DFT results

NaNi(SO$_4$)F·2H$_2$O (space group P2$_1$/m) was studied in r2SCAN+U, where its magnetic moment equals 0.00 Bohr magnetons per atom.
Within r2SCAN, CrHgTeO$_6$ (space group C2/c) is found to have a magnetic moment of 0.00 Bohr magnetons per atom.